DFT results

When a surface Rh atom (bonded to 9 Rh, and to N of the adsorbate; 0.1 Å above the adsorbate-free surface's top heavy atom) beside intact adsorbed pyridine on adsorbate-free Rh(111) (adsorbed at an areal density of 1.01/nm²) is calculated with r2SCAN ΔSCF on r2SCAN+rVV10 geometries (remark: its lab check passed, but had no case like this), the core-level Rh 3d5/2 binding energy (from the Fermi level, calibrated to one measured line) is 306.99 eV, the core-level Rh 3d5/2 binding-energy shift (relative to the substrate's own line) is -0.23 eV, the initial-state part of the Rh 3d5/2 shift (relative to the substrate's own line) is -0.36 eV and the final-state (screening) part of the Rh 3d5/2 shift (relative to the substrate's own line) is 0.13 eV.